According to MACE-MPA-0 (machine-learned potential), Ag₅AuCu₂ (I4/mmm) has a bulk modulus of 96 GPa. According to r2SCAN+D3(BJ), ordered Hg₀.₅Zn₀.₅S₀.₅Te₀.₅ (R3m) (remark: doubtful: it includes the strain energy of another functional's geometry) has an energy of formation of -0.39 eV/atom. At the LDA level, Lu₂NBi (P4/nmm) shows an energy of formation of -1.43 eV/atom. According to r2SCAN, InAl₂P₃ (Pmn2₁) (on the lattice of InAl2As3) has a mean distance to the nearest neighbour of 2.472 Å and a mean distance from the P site to its 4 nearest neighbours of 2.520 Å. At the HSE06 level, PbGe₉ (R3m) shows an energy of formation of 0.10 eV/atom. At the r2SCAN level, Ni₃In₂Sn (R32) shows a density of states within about 0.4 eV of the Fermi level of 0.478 states/eV per atom and a highest zone-centre vibration of the computed cell of 230.4 cm⁻¹. At the optB88-vdW level, W₂NbRu₂Cu (P4mm) (on the lattice of Ta2NbRu2Cu) shows a theoretical band gap of 0.00 eV. According to HSE06, NiAs-type scandium monotelluride (P6₃/mmc) (-2% biaxial strain in the (11-20) plane) (remark: without LO-TO splitting) has a top optical phonon of 231 cm-1. According to B3LYP, Ca4AsSeSCl (I-4m2) (+1% uniaxial strain along [100]) has a theoretical smallest direct gap of 2.669 eV. According to HSE06, GaPOS₃ (P1) (+2.4% uniaxial strain along [001]) has a theoretical band gap of 4.19 eV. According to r2SCAN, V₄MoAl (P4/mmm) (at 4 GPa) (remark: without LO-TO splitting) has a top optical phonon of 362 cm-1. According to HSE06, Mg2Sc6NO (Fm-3m) has a shear modulus (Hill average) of 73.40 GPa, a Young's modulus (Hill average) of 174.6 GPa, an elastic constant C11 of 168.4 GPa, an elastic constant C12 of 56.44 GPa, an elastic constant C44 of 88.01 GPa and a Poisson's ratio (Hill average) of 0.190. At the r2SCAN level, ordered W₀.₄Mo₀.₆C (P6̄m2) shows a lattice constant a of 2.912 Å, a lattice constant c of 14.13 Å, a density of 11.45 g/cm³ and a mean distance to the nearest neighbour of 2.195 Å. According to GLLB-SC, Ge2HfN4 (R3m) has a theoretical smallest direct gap of 2.102 eV. According to PBEsol, Ta₂ZnAl (Amm2) (+1% biaxial strain in the (001) plane) (remark: without LO-TO splitting) has a top optical phonon of 375 cm-1. At the PET-MAD-S 1.6 (machine-learned potential) level, Cd₃WN₄ (I4̄2m) shows a shear modulus (Hill average) of 39.64 GPa, a Young's modulus (Hill average) of 107.2 GPa, an elastic constant C11 of 159.7 GPa, an elastic constant C12 of 103.2 GPa, an elastic constant C13 of 102.5 GPa and an elastic constant C33 of 154.2 GPa. At the MACE-MPA-0 (machine-learned potential) level, Cu2In2Sb (P-3m1) shows an energy of formation of 0.09 eV/atom. At the r2SCAN level, Mg₂SnS₃O (Cm) (+5.4% shear strain between [001] and [010]) shows a lowest optical phonon at the zone centre (negative if imaginary) of 85.00 cm⁻¹. According to HSE06, Co₂HfSi₂ (I4/mmm) (remark: without LO-TO splitting) has a top optical phonon of 534 cm-1. According to HSE06, Tl2KGaF6 (Fm-3m) has a volume of 17.6 Å³/atom. At the HSE06 level, Pb₂CdSnSe₄ (R3̄m) shows an energy of formation of -0.55 eV/atom. At the r2SCAN level, Ti2SiC (P4/mmm) (-0.5% uniaxial strain along [100]) (remark: without LO-TO splitting) shows a top optical phonon of 546 cm-1. According to vdW-DF3-opt2, ScMo₅ (C2/m) has a theoretical band gap of 0.00 eV. At the r2SCAN level, MoSi2-type Au₂Al (-0.8% uniaxial strain along [110]) (remark: without LO-TO splitting) shows a top optical phonon of 203 cm-1. At the LDA level, Ti3Ru4Al (Pmmm) (remark: doubtful: it includes the strain energy of another functional's geometry) shows an energy of formation of -0.76 eV/atom. According to PET-OMAD-S (machine-learned potential), Pd₅Ag₃ (Cmmm) (+1.6% uniaxial strain along [010]) (remark: without LO-TO splitting) has a top optical phonon of 211 cm-1. According to PBEsol, VCrIr₃Fe₃ (P6̄m2) (remark: doubtful: two programs disagree under PBEsol) has a net moment of 0.22 μB/atom. According to rev-vdW-DF2, InPt₂Si₂ (C2/m) (remark: without LO-TO splitting) has a top optical phonon of 411 cm-1. At the BEEF-vdW level, V₂WGe₂Si₄ (C222) shows a density of states within about 0.2 eV of the Fermi level of 0.452 states/eV per atom. At the RS-DDH level, CsKPtH₂ (R3m) shows a theoretical smallest direct gap of 4.394 eV. At the r2SCAN+rVV10 level, ordered CdS₀.₂₅Se₀.₂₅Te₀.₅ (Pmm2) (remark: without LO-TO splitting) shows a top optical phonon of 233 cm-1. At the optB86b-vdW level, In5N2PSbAs (Cm) shows a density of states within about 0.2 eV of the Fermi level of 0.144 states/eV per atom.